formula; symmetry; method; remark; formation energy [eV atom⁻¹]; experimental value
InPS₃; Immm, no. 71; SevenNet-l3i5 (machine-learned potential); -; -0.26; -
Sn2SeSC2N2F2; Pmn21; optPBE-vdW; -; -0.68; -
Mo₅V₃; P4/mmm, no. 123; mBEEF; doubtful: it includes the strain energy of another functional's geometry; -0.15; -
In₃B₂PAs₄; Imm2, no. 44; r2SCAN+D4; doubtful: it includes the strain energy of another functional's geometry; 0.04; -
Zn₄PtY₅; P4/mmm, no. 123; DFT-LDA; doubtful: it includes the strain energy of another functional's geometry; -0.45; -
Cs₂I₃Br; Cm, no. 8; r2SCAN meta-GGA; -; -1.43; -
SnPd₆La₂Ge; C2/m, no. 12; DFT (PBEsol); -; -0.69; -
W₃SnSe₈; P3̄m1, no. 164; rVV10; -; -0.13; -
Au₄MnHf; P4/mmm, no. 123; BLYP; doubtful: it includes the strain energy of another functional's geometry; -0.23; -
Co₃Fe₅; Im3̄m, no. 229; DFT-LDA; -; 0.01; -
La2AsBi; R-3m; PET-OMat-S (machine-learned potential); -; -1.28; -
Cu3Zn; Pm-3m; HSE06 hybrid DFT; doubtful: it includes the strain energy of another functional's geometry; -0.07; Cu3Zn (phase not stated): formation enthalpy -30.1 kJ/mol (298 K)